{"formula": "zinc-blende cadmium sulfide", "sg": "F4̄3m", "case": "In replacing Cd, μ_i = μ_i(pure element) for every species", "xc": "rev-vdW-DF2 with HSE06 band edges", "remark": "not checked against measurements", "formation energy ΔE_f with the Fermi level at the center of the bandgap [eV]": -0.31, "preferred defect charge q with the electron chemical potential at mid-gap [e]": 1}
{"formula": "CF₃COOH(ads) on bare α-phase Al₂O₃(0001)", "case": "undissociated, 0.73 molecules/nm²", "xc": "r2SCAN+rVV10", "remark": "at best metastable, as a reacted form is lower in r2SCAN+rVV10; a bond of the surface opens", "adsorbate net charge from Bader analysis [e]": -0.43, "adsorption-induced vacuum level shift [eV]": 0.61}
{"formula": "reaction [CH3][N]1[SiH]2[N]([CH3])[C]12[CH3]* → cyclo[C(CH3)N(CH3)SiHN(CH3)]* on Ir(111)", "xc": "harmonic transition-state theory on rev-vdW-DF2", "remark": "this method missed its lab check on barriers; it probably has a faster way to split; further bonds break past the saddle", "common logarithm of the rate constant of the back reaction in s⁻¹ at 300 °C": 5.0, "reactive sticking coefficient at 300 °C (log10)": 0.0}
{"formula": "an isolated pair of neutral B and As atoms", "case": "lowest electronic state found, classical scattering by the repulsive part of the potential, by centre-of-mass energy", "xc": "scalar-relativistic MP2", "remark": "not checked against measurements", "momentum transfer cross-section σ_mt at a collision energy of 100 eV [Å²]": 2.11, "momentum transfer cross-section σ_mt at a collision energy of 300 eV [Å²]": 1.13, "momentum transfer cross-section σ_mt at a collision energy of 1000 eV [Å²]": 0.517, "momentum transfer cross-section σ_mt at a collision energy of 3000 eV [Å²]": 0.206}
{"formula": "gaseous Ru(allyl)Br(CO)2", "case": "name: (allyl)bromodicarbonylruthenium", "xc": "r2SCAN-D4//ωB97X-D3(BJ)", "remark": "not checked against measurements", "vertical ionisation energy (VIE) [eV]": 8.25, "adiabatic ionization potential [eV]": 8.06, "vertical electron affinity [eV]": 1.44, "AEA [eV]": 2.08, "anion vertical detachment energy [eV]": 2.50}
{"formula": "clean tungsten (110) surface", "case": "reaction [S]* + Hf(OtBu)4 → OtBu* + [S]Hf(OtBu)3* (Hf(OtBu)4 = tetrakis(tert-butoxo)hafnium) at a full inhibitor layer of butanethiol (bound by BuSH → C4H9* + S* + ½ H2; 2.7 per nm²), less one molecule per cell,, 1.48 nm² surface unit cell", "xc": "rev-vdW-DF2//r2SCAN+rVV10", "remark": "not checked against measurements; the separated products may be too high", "net reaction energy with reactants and products at infinite separation [eV]": 3.36}
{"formula": "am-InGaZnO₄", "case": "In atom (bonded to 6 O; 3.93 Å from the defect) at an O vacancy (charge +2; the missing O was bonded to 2 In and 1 Ga; nearest metals In at 2.3 Å, In at 2.5 Å, Ga at 3.0 Å, In at 3.2 Å and Ga at 3.4 Å)", "xc": "LAK on r2SCAN geometries", "remark": "such values missed their lab check, which had only other elements; a learned potential made the glass", "¹¹⁵In quadrupolar coupling constant C_Q [MHz]": 184}
{"formula": "pair of neutral Li and Ar atoms in vacuum", "case": "for the lowest-energy unrestricted determinant found", "xc": "scalar-relativistic MP2", "remark": "unlike r2SCAN's", "net unpaired electron count at an internuclear distance of 0.05 Å": 1, "net unpaired electron count at an internuclear distance of 0.07 Å": 1, "net unpaired electron count at an internuclear distance of 0.125 Å": 1}
{"formula": "tetragonal PbTiO₃(001) thin film (space group P4mm) with platinum (001) top and bottom electrodes shorted together", "case": "16 cation planes thick, ending in TiO2 below and PbO above, fcc Pt strained to fit the film, abrupt single-domain model, polarized away from the top interface, at the interface that the polarization points away from", "xc": "r2SCAN+rVV10", "remark": "not checked against measurements", "areal density of contacts between oxygen in the film and platinum in the electrode [per nm²]": 6.6, "closest O(film)···Pt(electrode) contact [Å]": 2.01, "interatomic distance averaged over O(film)···Pt(electrode) contacts [Å]": 2.01, "areal density of contacts between lead in the film and platinum in the electrode [per nm²]": 6.6, "closest Pb(film)···Pt(electrode) contact [Å]": 2.76, "interatomic distance averaged over Pb(film)···Pt(electrode) contacts [Å]": 2.76}
{"formula": "clean ruthenium (101̄0) surface", "case": "reaction SiMe3(NMe2) → C5H14NSi* + H* (by C-H scission; SiMe3(NMe2) = (dimethylamino)trimethylsilane), 0.92 nm² surface unit cell", "xc": "r2SCAN+rVV10", "remark": "r2SCAN+rVV10's magnetism here may be an artefact", "d_TS(C–H) of the bond cleaved in the reaction [Å]": 1.49, "lower limit on the imaginary-mode wavenumber at the TS [cm^-1]": 817, "zero-point correction to the TS energy referenced to the separated reactants [eV]": -0.13}
{"formula": "free-standing (100) film of 5 cation layers cut from body-centred tetragonal (P42/mnm) AlN", "case": "Miller indices referred to a 5.3 × 5.3 × 3.1 Å cell, clean surface", "xc": "r2SCAN+rVV10", "remark": "not checked against measurements", "mean Bader charge of the cations in cation layer 1, counted inward from the surface and averaged over the two faces [e]": 2.39, "mean Bader charge of the cations in cation layer 2, counted inward from the surface and averaged over the two faces [e]": 2.42, "mean Bader charge of the cations in cation layer 3, counted inward from the surface and averaged over the two faces [e]": 2.42}
{"formula": "amorphous 1:3:6 indium-gallium-zinc oxide", "case": "In atom (neighbours O at 2.17, 2.17, 2.18, 2.19, 2.25 and 2.25 Å; nearest metal Zn at 2.98 Å; 4.71 Å from the defect) at an O vacancy (charge +1; the missing O was bonded to 4 Zn; nearest metals Zn at 1.9 Å, Zn at 2.0 Å, Zn at 2.3 Å, Zn at 2.5 Å and Zn at 2.6 Å)", "xc": "DFT-r2SCAN", "remark": "not checked against measurements; a learned potential made the glass; it may ionize in a larger cell; this method's Ga and In couplings were 30 to 70% too small in two measured radicals; the isotropic part lacks core polarization; this form is never the stable one in HSE06", "isotropic part of the ¹¹⁵In hyperfine tensor [MHz]": 130, "principal ¹¹⁵In hyperfine coupling constant of least magnitude [MHz]": 129, "middle eigenvalue of the In-115 hyperfine matrix (ordered by magnitude) [MHz]": 129, "¹¹⁵In hyperfine coupling tensor principal component (largest in magnitude) [MHz]": 131}